Formula & Symmetry & Case & Method & Remark & Result \\
\hline
P-substituted IrSi(011) (Si-terminated, one Si → P, site depth 2.7 Å) & - & crystal axes b, a, c in order of increasing length & rev-vdW-DF2 & this method missed its lab check on pure metals & substitution energy (P taken from gaseous PH3 minus 3/2 H2, Si returned to solid Si) 0.12 eV; segregation energy (from the like site 4.5 Å deep, negative if this site is favored) 0.11 eV \\
alpha-N$_4$Si$_3$ & P31c, #159 & silver-for-silicon substitution (Ag$_\text{Si}$), 6c Wyckoff site, 4 N neighbors at an average of 1.74 Å, chemical potentials referenced to the elemental phases (Δμ$_i$ = 0) & rev-vdW-DF2 with HSE06 band edges & not converged with the cell's size; not checked against measurements & formation energy with Fermi level in mid gap 7.91 eV; most stable charge with Fermi level in mid gap -2 e \\
solid Si6O7Cl10 (SMILES Cl[Si]1(Cl)O[Si](Cl)(Cl)O[Si]2(Cl)O[Si](Cl)(Cl)O[Si](Cl)(Cl)O[Si](Cl)(O1)O2) & - & molecular crystal, sp. gr. P21/m, Z(primitive) = 2 & rev-vdW-DF2 & - & density 2.122 g/cm³; lattice constant along the unique axis 20.708 Å \\
amorphous SiO$_2$ surface bearing 4.1 OH groups per nm² & - & reaction O-SiH(NMe2)2* → O-SiH2(NMe2)* + MeN=CH2 (β-hydride elimination; following O-H* + SiH(NMe2)3 → O-SiH(NMe2)2* + HNMe2; the grafted Si is bonded to one O of the surface), periodic surface cell, 1.45 nm² & ωB97M-V//r2SCAN+rVV10 with a CCSD(T) cluster correction & not checked against measurements; one patch of a glass that a learned potential made & reaction energy (to the separated products) 2.21 eV; reaction energy (to the adsorbed products, before desorption) 1.49 eV; desorption energy of the gaseous product 0.72 eV \\
electron-impact cracking of TaF$_5$(PH$_3$) gas to TaF$_4$(PH$_3$)⁺ + F + 2e⁻ & - & - & B2GP-PLYP-D3(BJ)//ωB97X-D3(BJ) & not checked against measurements & thermochemical threshold energy at 0 K 12.76 eV \\
gas-phase reaction Hf(NMe2)3(OtBu) → Hf(NMe2)2(OtBu) + NMe2 & - & - & a collision-limit estimate on PBE0-D3(BJ) & not checked against measurements & log10 of an upper bound on the high-pressure rate constant in s⁻¹ (200 °C) -21.1; log10 of an upper bound on the high-pressure rate constant in s⁻¹ (300 °C) -14.0; log10 of an upper bound on the high-pressure rate constant in s⁻¹ (400 °C) -9.0 \\
single N-for-O substitution in an amorphous oxide with cation composition In:Ga:Zn = 5:1:6 & - & site-averaged & HSE06 & a learned potential made the glass; not checked against measurements, and a related check on crystals missed & reaction energy of filling the O vacancy (negative if favourable) (from ½N2, charge 0 when empty and -1 when filled, Fermi level at the conduction band minimum) 1.27 eV; reaction energy of filling the O vacancy (negative if favourable) (from ½N2, charge +2 when empty and -1 when filled, Fermi level at the conduction band minimum) 1.42 eV \\
amorphous InGaZnO$_4$ (a-InGaZnO$_4$) & - & Zn atom (bonded to 4 O; 2.53 Å from the defect) at interstitial H (charge +1; as a hydroxyl; nearest metals Zn at 2.5 Å, Zn at 2.5 Å, In at 2.6 Å, Zn at 2.7 Å and Ga at 3.1 Å) & LAK on r2SCAN geometries & such values missed their lab check; a learned potential made the glass; includes a lasting rearrangement of the glass; the sign means little, as η is near 1 & quadrupole coupling C_Q of ⁶⁷Zn -28.6 MHz \\
electron-impact cracking of SiI$_4$ gas to SiI$_3$⁺ + I + 2e⁻ & - & - & B2GP-PLYP-D3(BJ)//ωB97X-D3(BJ) & not checked against measurements & thermochemical threshold energy at 0 K 9.96 eV \\
α-Al2O3 & R-3c & Sb on Al's site, charge +2, no free-carrier scattering, 1e20 defects/cm³ & HSE06 (partly with r2SCAN force constants) + T-matrix and Boltzmann transport & the same calculation in r2SCAN missed its lab check on dopants that give free carriers; the defect's scattering is probably a little low & lattice thermal conductivity at 300 K (perpendicular to c) 27.1 W/(m K); lattice thermal conductivity at 300 K (along c) 28.0 W/(m K) \\
Cu & Fm-3m, #225 & Si_Cu + O_i defect complex, separated by 4.02 Å, 1 host atom adjacent to both, 6 Cu around O, 108-site supercell & r²SCAN & - & shortest O-Cu distance 1.96 Å \\
gas-phase reaction Al(CH3)I2 → AlI + CH3I & - & - & RPBE//PBE0-D3(BJ) & the same calculation in ωB97M-V missed its lab check on main-group barriers & activation enthalpy at 298 K (one step) 334.9 kJ/mol \\
pristine bixbyite In$_2$O$_3$(111) surface & - & ligand transfer O* + BBr3 → O-BBr2* + Br*, which hands Br to a top In atom (originally bonded to 5 O), 1.78 nm^2 surface supercell & rev-vdW-DF2//r2SCAN+rVV10 & not checked against measurements; a higher saddle may lie on the way; the barrier may be largely the molecule's release from another site; the ligand ends on another atom; the saddle covers only a later part of the step; the saddle covers only part of the step & reverse barrier 0.03 eV \\
amorphous InZnO_x (In/Zn = 1/5) & - & Zn atom (bonded to 4 O at 1.94 to 2.06 Å) (the lower in coupling of 2 such), undefected host, quenched structure no. 2 & r²SCAN & such values missed their lab check; a learned potential made the glass & quadrupole coupling C_Q of ⁶⁷Zn 14.9 MHz; field-gradient asymmetry η 0.47 \\
breakdown of AlH(CH$_3$)Cl already adsorbed on Al-terminated θ-CuAl$_2$(001) into co-products AlHCl* and CH$_3$* & - & - & r2SCAN+rVV10//rev-vdW-DF2 & the same calculation in rev-vdW-DF2 missed its lab check & activation barrier from the adsorbed reactant 0.54 eV; energy of the transition state relative to the gas-phase reactant -1.41 eV \\
the gas-phase dissociative ionization e⁻ + CrS → Cr⁺ + S + 2 e⁻ & - & - & ωB97M-V//ωB97X-D3(BJ) & not checked against measurements; spin-contaminated & thermochemical threshold energy at 0 K 9.87 eV \\
monoclinic O$_2$Zr & P2$_1$/c, #14 & zirconium–oxygen divacancy (V$_\text{Zr}$–V$_\text{O}$), charge -3, spin 1/2, on the O site with 3 Zr at a mean 2.09 Å, about C1 symmetry, nucleus: O with 4 Zr at 2.12 to 2.28 Å, 4.93 Å from the atom with the most spin & HSE06 & - & isotropic ¹⁷O hyperfine coupling a -5.86 MHz; axial ¹⁷O hyperfine coupling b (A∥ = a + 2b) -1.08 MHz; net spin on the atom (in its Voronoi cell) 0.009 electrons; net s spin on the atom (in its PAW sphere) 0.001 electrons; net p spin on the atom (in its PAW sphere) 0.003 electrons \\
gas-phase reaction MoOF3 + H2 → Mo(O)HF2 + HF & - & - & ωB97M(2)//PBE0-D3(BJ) & not checked against measurements & activation enthalpy at 298 K (one step, from separated reactants) 93.1 kJ/mol \\
bare Mo(110) surface & - & reaction MoOCl4 → MoOCl3* + Cl* at a full inhibitor layer of 3-hexyne (bound by hexyne → C6H9* + ½ H2; 3.3 per nm²), less one molecule per cell,, 1.54 nm² slab cell, gas phase at 10 Pa & transition-state theory on r2SCAN+rVV10 & not checked against measurements; an upper limit; with estimated vibrations & log10 of the reaction probability per collision (400 °C) 0.0 \\
process CH$_3$CHF(g) + e⁻ → C$_2$H$_3$F(g) + H⁺(g) + 2e⁻ & - & parent molecule: 1-fluoroethyl radical & ωB97M-V//ωB97X-D3(BJ) & not checked against measurements & thermochemical threshold energy at 0 K 14.98 eV \\
gaseous Ru(CO)3(thf)⁻ & - & doublet, anion of: tricarbonyl(tetrahydrofuran)ruthenium & ωB97X-D3(BJ) & - & zero-point energy 3.879 eV \\
reaction 1/2 [CoCl2]2(g) + 3 SiH3CH3(g) → CoSi2(s) + SiCl2(g) + 3 H2(g) + 3 CH4(g) & - & - & RPBE//rev-vdW-DF2 & this method missed its lab check, putting depositions too far uphill & electronic reaction energy -2.71 eV; reaction free energy with each gas at 1 bar (200 °C) -4.30 eV; reaction free energy with each gas at 1 bar (300 °C) -4.62 eV; reaction free energy with each gas at 1 bar (400 °C) -4.95 eV \\
an isolated pair of neutral Ne and Fe atoms & - & lowest electronic state found, relative to the separate atoms & scalar-relativistic PBE0 & not checked against measurements & interaction energy (0.45 Å apart) 719.1 eV; interaction energy (0.5 Å apart) 514.1 eV; interaction energy (0.6 Å apart) 282.6 eV; interaction energy (0.7 Å apart) 169.7 eV; interaction energy (0.8 Å apart) 107.7 eV; interaction energy (0.9 Å apart) 69.15 eV \\
gas-phase reaction W(NEtMe)6 → WH(NEtMe)5 + MeN=CHMe & - & - & transition-state theory on ωB97M(2)//PBE0-D3(BJ) & not checked against measurements & log10 of the high-pressure rate constant in s⁻¹ (200 °C) -15.5; log10 of the high-pressure rate constant in s⁻¹ (300 °C) -10.5; log10 of the high-pressure rate constant in s⁻¹ (400 °C) -7.0 \\
gaseous ZrF4(PH3)⁺ & - & doublet, in loosely held pieces, cation of: tetrafluoro(phosphine)zirconium & ωB97X-D3(BJ) & - & zero-point energy 0.938 eV \\
amorphous Ga2O3 & - & O atom (bonded to 3 Ga; 3.02 Å from the defect) at interstitial H (charge -1; as H on metal; nearest metals Ga at 1.6 Å, Ga at 2.0 Å, Ga at 2.7 Å, Ga at 2.8 Å and Ga at 3.2 Å) & LAK on r2SCAN geometries & such values missed their lab check; a learned potential made the glass; usually not the lowest form at this charge & quadrupole coupling C_Q of ¹⁷O 3.92 MHz \\
isolated system of one neutral manganese atom and one neutral zinc atom & - & classical trajectories on the repulsive branch of the lowest potential curve found, Mn impinging on stationary Zn, laboratory impact energy & scalar-relativistic r2SCAN & not checked against measurements & nuclear stopping cross section (at 184 eV) 318 eV Å²; nuclear stopping cross section (at 552 eV) 572 eV Å²; nuclear stopping cross section (at 1840 eV) 990 eV Å²; nuclear stopping cross section (at 5521 eV) 1560 eV Å² \\
bare W(110) surface & - & reaction Mo(CO)6 → Mo(CO)5* + CO* at a full inhibitor layer of (dimethylamino)trimethylsilane (bound by SiMe3(NMe2) → SiC5H14N* + ½ H2; 2.0 per nm²), 1.48 nm² slab cell, gas phase at 10 Pa & transition-state theory on optB88-vdW//r2SCAN+rVV10 & not checked against measurements; from a constrained structure, not a true saddle; the inhibitors move aside, over an unknown barrier; the rate leaves out the wait in a deeper state, so may be far too fast; the top may be a constrained point on the way into the layer; with estimated vibrations & log10 of the net rate per site in s⁻¹, ignoring competing reactions (150 °C) 2.0; log10 of the net rate per site in s⁻¹, ignoring competing reactions (250 °C) 1.2; log10 of the net rate per site in s⁻¹, ignoring competing reactions (350 °C) 0.7 \\
amorphous In-Ga-Zn oxide (In:Ga:Zn = 3:1:2) & - & O atom (bonded to 1 In, 1 Ga and 1 Zn at 1.81 to 2.14 Å), defect-free, quenched sample 3 & r2SCAN with semicore states & such values missed their lab check; a learned potential made the glass & quadrupole coupling C_Q of ¹⁷O 4.99 MHz \\
rutile modification of TiO$_2$ & - & (001) film clamped to the lattice of SnO2, space group I-4, the ideal rutile cell's axes a ≤ b, single domain at 0 K and fixed strain & LDA & the same calculation in r2SCAN+rVV10 missed its lab check; undoped rutile TiO2 comes out much too soft & mean static permittivity 124; static permittivity normal to the film 185; static permittivity along a 92.6; static permittivity along b 92.6; static permittivity along c 185 \\
superlattice of alternating rutile TiO$_2$ and SiO$_2$ layers in the (100) orientation & - & layer thicknesses of 5 and 1 cation planes, stress-free P2/m structure, axes labeled as in ideal rutile & r2SCAN+rVV10 & this method missed its lab check; undoped rutile TiO2 comes out much too soft & soft-mode frequency along a 156 cm-1; soft-mode frequency along b 156 cm-1; soft-mode frequency along c 144 cm-1; soft-mode share of the ionic permittivity along a 0.25; soft-mode share of the ionic permittivity along b 0.15; soft-mode share of the ionic permittivity along c 0.60 \\
the gas-phase reaction AlMe2(iBu) → AlMe2 + iBu & - & - & ωB97M-V//PBE0-D3(BJ) & not checked against measurements & bond dissociation enthalpy at 298 K 338.8 kJ/mol; Gibbs energy of reaction at 298 K and 1 bar 286 kJ/mol; Gibbs energy of reaction at 500 K and 1 bar 248 kJ/mol; Gibbs energy of reaction at 700 K and 1 bar 210 kJ/mol \\